Relaxed structures from a DFT study of a C vacancy near the interface of Al2O3 on 4H-SiC(0001)

They can include metastable forms and reference structures, such as a clean host or a free molecule. Learned potentials proposed many of the starting structures, and made any amorphous part.

A periodic cell (Al100C149H8O162Si150, charge -2), relaxed in HSE06:
569
Lattice="10.6706 11.0892 0 -11.5242 11.0892 0 0.2194 0.2714 24.2736" pbc="T T T"
C -3.348 11.879 0.127
C 7.756 11.886 0.134
C -0.765 3.082 0.235
C -3.776 3.745 0.23
C -4.602 6.648 0.243
C 3.455 7.515 0.211
C 0.446 8.209 0.183
C -5.504 9.615 0.196
C 5.593 9.629 0.178
C -1.199 14.166 0.229
C -4.21 14.828 0.216
C -7.239 15.517 0.173
C 3.86 15.522 0.19
C -5.032 17.741 0.217
C 0.013 19.287 0.215
C 0.06 0.082 0.293
C 1.303 5.232 0.344
C -7.664 7.507 0.289
C -2.406 8.905 0.261
C -8.506 10.469 0.282
C 2.589 10.476 0.259
C -0.37 11.181 0.284
C -6.35 12.596 0.323
C 4.752 12.607 0.324
C -2.841 19.996 0.255
C 2.216 2.327 0.37
C -1.622 5.977 0.443
C 1.788 13.422 0.376
C 0.865 16.317 0.374
C -2.062 17.06 0.432
Si -2.479 2.523 0.814
Si -6.348 6.185 0.786
Si 4.743 6.185 0.761
Si 1.737 7.017 0.807
Si -4.185 8.392 0.814
Si 6.894 8.397 0.794
Si -5.038 11.346 0.818
Si 6.063 11.352 0.815
Si -2.919 13.604 0.801
Si 0.461 1.833 0.892
Si -3.347 5.447 0.928
Si -7.17 9.2 0.918
Si 3.924 9.204 0.89
Si -10.221 9.89 0.894
Si 0.874 9.897 0.877
Si -2.092 10.675 0.865
Si 9.004 10.675 0.865
Si 0.033 12.924 0.894
Si -5.918 14.351 0.85
Si 5.189 14.356 0.863
Si -3.794 16.532 0.908
Si 1.28 18.095 0.879
Si 2.635 4.047 1.001
Si -1.156 7.695 1.013
Si -8.034 12.154 0.993
Si 3.066 12.155 0.985
Si 2.212 15.137 1.012
Si -1.61 18.781 0.996
Si -0.366 4.752 1.08
Si -0.817 15.822 1.063
C -2.48 2.53 2.742
C -6.347 6.218 2.719
C 4.742 6.215 2.687
C 1.828 6.985 2.651
C -4.165 8.428 2.731
C 6.903 8.433 2.71
C -5.053 11.378 2.732
C 6.048 11.389 2.73
C -2.927 13.609 2.728
C -5.923 14.35 2.75
C 0.495 1.789 2.781
C 2.618 4.011 2.834
C -3.337 5.472 2.809
C -7.197 9.192 2.788
C 3.895 9.209 2.755
C -10.179 9.91 2.782
C 0.913 9.93 2.755
C -2.073 10.671 2.756
C 9.024 10.659 2.76
C -8.051 12.135 2.834
C 3.049 12.147 2.825
C 0.065 12.893 2.783
C 5.188 14.36 2.762
C -3.795 16.554 2.789
C 1.328 18.046 2.782
C -1.644 18.787 2.847
C -0.34 4.756 2.905
C -1.172 7.709 2.859
C 2.196 15.11 2.855
C -0.806 15.825 2.891
Si 5.17 7.939 3.347
Si -1.222 1.297 3.403
Si -5.051 4.996 3.404
Si 3.038 5.758 3.407
Si -2.878 7.202 3.436
Si -5.888 7.94 3.371
Si -8.903 8.679 3.418
Si 2.184 8.682 3.397
Si -0.79 9.446 3.435
Si -3.771 10.158 3.387
Si 7.313 10.155 3.378
Si -6.751 10.903 3.421
Si 4.343 10.903 3.411
Si -9.768 11.635 3.426
Si 1.331 11.638 3.42
Si -1.657 12.392 3.401
Si -4.635 13.113 3.369
Si 6.482 13.12 3.377
Si -7.617 13.875 3.439
Si 3.496 13.873 3.44
Si -2.533 15.321 3.436
Si -5.518 16.082 3.387
Si 2.632 16.842 3.424
Si -3.373 18.287 3.407
Si -1.225 20.521 3.422
Si 0.918 3.5 3.48
Si -2.051 4.252 3.461
Si 0.211 6.518 3.49
Si 0.486 14.595 3.468
Si -0.366 17.561 3.466
C 0.931 3.416 5.34
C -2.02 4.268 5.344
C -5.042 4.999 5.3
C 2.951 5.726 5.269
C -2.85 7.211 5.324
C -5.889 7.939 5.279
C 5.141 7.934 5.253
C -8.898 8.667 5.309
C 2.112 8.652 5.257
C -0.822 9.519 5.307
C 7.298 10.148 5.275
C -3.788 10.166 5.285
C -6.77 10.894 5.305
C 4.312 10.887 5.294
C -9.762 11.605 5.312
C 1.33 11.656 5.306
C -1.666 12.417 5.299
C 9.441 12.369 5.3
C -4.647 13.117 5.276
C 6.472 13.119 5.283
C -7.625 13.847 5.318
C 3.487 13.866 5.321
C 0.484 14.603 5.34
C -2.533 15.343 5.319
C -5.539 16.087 5.282
C 2.632 16.825 5.315
C -0.371 17.557 5.339
C -3.383 18.296 5.295
C -1.229 20.514 5.307
Si 1.155 6.786 5.755
Si 0.481 1.745 5.943
Si -2.486 2.537 5.935
Si 2.604 4.015 5.916
Si -3.309 5.495 5.935
Si -6.323 6.224 5.929
Si 4.646 6.222 5.894
Si -4.167 8.432 5.926
Si 6.84 8.428 5.904
Si 3.812 9.13 5.888
Si -7.183 9.165 5.923
Si 0.907 9.901 5.907
Si -2.094 10.688 5.924
Si 8.999 10.651 5.917
Si -5.067 11.389 5.915
Si 6.02 11.383 5.907
Si -8.059 12.126 5.924
Si 3.04 12.129 5.917
Si 0.05 12.871 5.935
Si -2.955 13.621 5.926
Si -5.927 14.357 5.912
Si 5.203 14.36 5.921
Si 2.199 15.095 5.939
Si -0.814 15.829 5.944
Si -3.83 16.577 5.916
Si 1.342 18.041 5.946
Si -1.672 18.79 5.925
Si 0.485 20.983 5.932
Si -0.234 4.754 6.021
Si -1.087 7.769 6.003
C 0.47 1.754 7.831
C 2.595 3.996 7.818
C -3.357 5.486 7.819
C 4.706 6.219 7.791
C 1.663 6.921 7.79
C -4.231 8.439 7.816
C 6.847 8.429 7.793
C -7.211 9.171 7.819
C 3.851 9.159 7.792
C 0.893 9.9 7.809
C 8.994 10.647 7.803
C -2.105 10.67 7.815
C -5.086 11.386 7.803
C 6.003 11.373 7.794
C -8.068 12.127 7.809
C 3.031 12.13 7.804
C 0.047 12.867 7.821
C -2.964 13.614 7.816
C 8.138 13.593 7.826
C -5.925 14.357 7.803
C 5.187 14.356 7.811
C 2.188 15.09 7.824
C -0.817 15.825 7.826
C -3.811 16.578 7.799
C 4.325 17.311 7.819
C 1.33 18.032 7.83
C -1.672 18.791 7.802
C 0.476 20.98 7.817
C -0.402 4.685 7.908
C -1.273 7.735 7.884
Si 4.299 4.495 8.421
Si 6.417 6.706 8.431
Si 3.372 7.425 8.382
Si 8.553 8.923 8.427
Si 5.558 9.644 8.433
Si -8.494 10.409 8.448
Si 2.589 10.402 8.434
Si -0.381 11.126 8.428
Si -3.393 11.885 8.441
Si 7.696 11.867 8.433
Si -6.358 12.63 8.418
Si 4.742 12.623 8.416
Si -9.345 13.364 8.441
Si 1.761 13.36 8.441
Si -1.25 14.09 8.431
Si -4.228 14.87 8.447
Si 3.902 15.582 8.437
Si -2.105 17.073 8.436
Si 0.038 19.258 8.447
Si -0.811 22.208 8.433
Si -0.826 2.979 8.465
Si 1.303 5.227 8.463
Si -1.654 5.987 8.462
Si -4.631 6.71 8.459
Si 0.457 8.162 8.455
Si -2.537 8.942 8.466
Si -5.506 9.661 8.458
Si 6.891 14.866 8.457
Si 0.897 16.308 8.457
Si 3.037 18.535 8.452
C -1.648 6.001 10.339
C -4.637 6.705 10.349
C 3.421 7.436 10.313
C 8.553 8.93 10.307
C -2.549 8.952 10.347
C 5.559 9.643 10.346
C 2.595 10.427 10.349
C -0.382 11.119 10.317
C -3.42 11.879 10.341
C 7.673 11.859 10.334
C -6.359 12.642 10.293
C 4.741 12.638 10.291
C -1.264 14.076 10.312
C -7.211 15.572 10.323
C 3.898 15.575 10.333
C -2.084 17.089 10.309
C -5.083 17.79 10.322
C 0.045 19.244 10.342
C -0.81 22.19 10.316
C -0.839 2.959 10.351
C 1.316 5.194 10.385
C 0.469 8.171 10.367
C -5.525 9.655 10.369
C -8.499 10.421 10.356
C -9.338 13.363 10.359
C 1.764 13.368 10.354
C -4.213 14.891 10.365
C 6.895 14.885 10.378
C 0.892 16.29 10.365
C 3.02 18.53 10.351
Si 0.467 1.743 10.909
Si 2.613 4.001 10.941
Si -0.418 4.715 10.948
Si 4.731 6.223 10.909
Si 3.848 9.15 10.927
Si 8.982 10.646 10.897
Si -2.112 10.664 10.909
Si 0.038 12.85 10.892
Si -2.982 13.599 10.892
Si 8.116 13.578 10.903
Si -5.914 14.36 10.906
Si 5.195 14.351 10.911
Si 2.195 15.089 10.939
Si -0.85 15.814 10.933
Si 4.331 17.307 10.94
Si -1.684 18.809 10.948
Si 0.468 20.963 10.944
Si -3.314 5.544 11.043
Si 1.734 6.915 10.958
Si -1.252 7.73 10.966
Si -4.236 8.425 11.011
Si 6.85 8.415 10.978
Si -7.232 9.165 10.951
Si 0.894 9.885 10.953
Si -5.133 11.386 10.975
Si 5.957 11.366 10.965
Si -8.045 12.156 10.953
Si 3.055 12.152 10.95
Si -3.76 16.637 11.021
Si 1.317 18.005 10.961
H 0.516 1.668 12.384
H 4.698 6.205 12.403
H 0.063 12.81 12.368
H 4.29 17.277 12.432
O -0.531 4.657 12.535
O -2.027 10.75 12.545
O 9.066 10.729 12.534
O -0.964 15.752 12.517
O 2.786 4.015 12.628
O 1.835 6.873 12.631
O -1.365 7.908 12.627
O -4.211 8.282 12.611
O 6.896 8.287 12.58
O 3.72 9.238 12.591
O -7.361 9.256 12.607
O 0.88 9.711 12.608
O -5.358 11.436 12.608
O 5.727 11.4 12.596
O -7.893 12.249 12.635
O 3.206 12.248 12.634
O -3.094 13.545 12.56
O 7.992 13.515 12.569
O -5.91 14.286 12.583
O 5.19 14.279 12.587
O 2.357 15.106 12.623
O 1.404 17.96 12.627
O -1.79 18.99 12.604
O 0.451 20.767 12.591
O -3.111 5.712 12.677
O -3.544 16.81 12.651
Al -6.865 10.834 13.464
Al 4.229 10.808 13.454
Al -7.49 14.013 13.54
Al 3.609 14 13.538
Al -3.426 18.519 13.537
Al -2.994 7.43 13.554
Al 2.023 8.492 13.649
Al -1.739 4.096 13.665
Al -0.951 9.445 13.683
Al 9.123 12.132 13.736
Al -4.623 13.458 13.743
Al -2.169 15.179 13.652
Al 1.585 19.581 13.658
Al -1.373 20.527 13.672
Al -1.97 12.136 13.75
Al 6.478 13.461 13.757
Al 2.551 5.427 13.914
Al 2.127 16.508 13.92
O -0.78 2.608 14.137
O -1.202 13.702 14.135
O -0.652 11.117 14.434
O 10.456 11.113 14.411
O -3.356 3.775 14.594
O -2.411 8.913 14.621
O -8.385 10.139 14.596
O 2.726 10.129 14.596
O -3.577 12.125 14.601
O 7.521 12.116 14.601
O -6.385 13.061 14.634
O 4.722 13.066 14.639
O -3.786 14.866 14.584
O -2.834 19.993 14.607
O 3.934 4.402 14.725
O 2.876 7.085 14.723
O 3.507 15.485 14.721
O 2.448 18.172 14.719
O 0.483 8.809 14.776
O 0.047 19.879 14.769
Al -10.029 11.024 14.871
Al 1.068 11.002 14.858
O -9.522 12.737 14.896
O 1.574 12.723 14.89
O 1.269 4.539 14.954
O 0.842 15.624 14.951
O -1.753 16.299 15.049
Al 0.699 2.788 15.052
O -1.324 5.207 15.066
O -5.963 10.487 15.141
O 5.137 10.484 15.141
Al 0.276 13.87 15.053
O -3.457 6.82 15.249
O -3.89 17.909 15.232
Al -3.129 5.139 15.726
Al -3.557 16.231 15.713
Al -4.42 11.19 15.78
Al 6.678 11.186 15.779
Al 0.152 5.479 15.977
Al -0.281 16.567 15.969
Al -7.289 9.623 16.062
Al 3.816 9.617 16.066
Al -2.946 8.387 16.224
Al -6.791 12.464 16.233
Al 4.313 12.461 16.234
Al -3.374 19.473 16.213
Al -7.089 15.477 16.411
Al 4.011 15.474 16.408
Al 2.835 7.162 16.478
Al 2.408 18.252 16.475
O -0.143 2.395 16.64
O 0.966 6.896 16.605
Al 0.373 8.626 16.602
O -10.526 10.668 16.627
O 0.578 10.662 16.627
O -0.574 13.486 16.639
O 0.54 17.98 16.603
Al -0.058 19.709 16.593
O -6.576 8.014 16.829
O 4.526 8.006 16.823
O -8.796 8.881 16.841
O -5.307 15.463 16.761
O 5.793 15.462 16.765
O 2.31 8.882 16.86
O -3.737 10.02 16.898
O 7.368 10.017 16.89
O -5.134 12.475 16.892
O 5.969 12.473 16.896
O -7.638 11.125 17.025
O 3.467 11.122 17.029
O -7.484 13.858 17.132
O 3.614 13.858 17.126
O -1.393 8.465 17.157
O -1.82 19.55 17.151
O -2.215 5.068 17.328
O 3.245 5.533 17.263
O -2.638 16.165 17.314
O 2.822 16.624 17.256
Al -0.197 12.031 17.547
Al 0.23 0.946 17.565
O 0.349 4.708 17.639
O -0.079 15.798 17.631
O -3.81 7.454 17.721
Al -4.684 14.039 17.695
Al 6.418 14.037 17.702
O -4.237 18.541 17.709
Al -1.059 3.571 17.755
Al -1.49 14.666 17.753
Al -9.184 10.434 17.858
Al 1.917 10.448 17.858
O -3.001 13.724 18.083
O 8.101 13.722 18.095
Al -5.474 7.785 18.209
Al 5.623 7.782 18.207
Al 1.883 5.162 18.42
Al -2.466 6.477 18.368
O -9.684 12.177 18.385
O 1.408 12.195 18.368
Al 1.454 16.258 18.41
Al -2.887 17.574 18.358
O -1.444 11.245 18.536
O 9.65 11.227 18.538
O 0.584 9.054 18.627
Al -8.249 13.19 18.575
Al 2.846 13.2 18.571
O 0.158 20.153 18.63
Al -3.964 10.314 18.686
Al 7.131 10.312 18.678
O -5.544 9.482 18.898
O 5.545 9.492 18.872
Al -1.192 9.056 18.984
Al -1.623 20.16 18.982
O -0.463 2.612 19.233
O 2.374 3.545 19.203
O -0.907 13.734 19.248
O 1.946 14.645 19.197
O -8.387 9.978 19.34
O -1.282 7.234 19.424
O 2.681 10.028 19.365
Al 8.721 12.548 19.403
Al -2.379 12.56 19.397
O -5.363 14.554 19.364
O 5.735 14.553 19.369
O -1.699 18.326 19.415
O -5.738 6.465 19.525
O 5.363 6.461 19.518
O -4.152 11.904 19.544
O 6.949 11.899 19.545
O -6.924 12.273 19.485
O 4.174 12.286 19.476
O -2.892 9.312 19.62
O 8.191 9.299 19.612
O 1.7 6.43 19.685
Al -6.784 10.464 19.684
Al 4.309 10.472 19.665
O 1.277 17.519 19.681
O -2.971 5.516 19.773
Al 1.795 8.414 19.83
O -3.388 16.606 19.763
Al 1.357 19.51 19.849
Al -4.626 5.119 19.961
Al -5.047 16.213 19.951
Al 1.008 2.833 20.122
Al 0.579 13.935 20.115
Al -5.612 13.149 20.463
Al 5.484 13.144 20.467
O -7.724 8.12 20.632
O 3.418 8.149 20.554
Al -1.671 6.289 20.935
Al -2.08 17.378 20.922
O -0.873 9.705 20.965
O 1.087 12.467 21.041
O -1.316 20.793 20.951
Al -6.664 6.892 21.081
Al 4.436 6.913 21.081
O -10.005 12.455 21.052
O 0.668 4.176 21.189
O -1.917 12.248 21.197
O 9.193 12.249 21.205
O 0.263 15.272 21.203
Al 1.499 5.804 21.428
Al -2.569 9.195 21.425
Al 8.523 9.19 21.415
O -6.583 10.315 21.446
O 4.531 10.339 21.425
Al 1.091 16.9 21.433
O 1.39 9.039 21.519
Al -0.379 11.365 21.499
Al 10.727 11.35 21.504
O 0.944 20.191 21.53
O 3.427 5.484 21.609
O -7.104 13.646 21.608
O 3.992 13.648 21.612
O 3.004 16.558 21.614
O -0.08 6.836 21.733
O -2.815 7.405 21.716
O -0.484 17.938 21.728
O -3.213 18.489 21.715
O -4.648 5.149 21.795
O 5.781 7.887 21.817
O -4.318 13.433 21.79
O 6.78 13.43 21.795
O -5.062 16.241 21.783
O -5.363 7.873 21.87
O -1.852 4.697 22.022
Al 3.044 9.349 22.012
O -3.83 10.361 21.971
O 7.278 10.364 21.971
O -2.266 15.786 22.014
Al -8.068 9.327 22.063
Al -8.538 12.53 22.142
Al 2.549 12.542 22.135
Al -3.267 12.035 22.39
Al 7.837 12.034 22.395
Al -3.435 3.958 22.54
Al -0.001 8.519 22.534
Al -5.34 9.592 22.507
Al 5.757 9.592 22.491
Al -3.859 15.05 22.527
Al -0.426 19.614 22.543
Al -4.201 6.786 22.591
Al -7.585 15.16 22.627
Al 3.523 15.155 22.637
Al -4.615 17.879 22.568
Al -0.675 15.309 22.75
Al -0.257 4.217 22.753
O 2.756 10.966 23.023
O -7.559 8.05 23.149
O 3.631 8.08 23.069
O -1.731 9.149 23.13
O -8.33 10.96 23.052
O -0.046 11.477 23.144
O -2.153 20.235 23.129
O 2.612 2.814 23.186
O 1.235 5.249 23.21
O -11.131 11.422 23.152
O 2.185 13.913 23.192
O 0.806 16.359 23.233
H -6.157 12.86 23.503
H 4.951 12.877 23.504
H -1.349 6.297 23.629
H -1.791 17.378 23.618
